formula & space group & functional & remark & magnetic moment per atom [Bohr magnetons per atom] & measured \\
\hline
TbMo₂Fe₁₀ & Immm & PBEsol & 4f moments left out & 1.3 & TbMo2Fe10 (ThMn12 type, I4/mmm): saturation moment per atom 0.377 μB (4.2 K) \\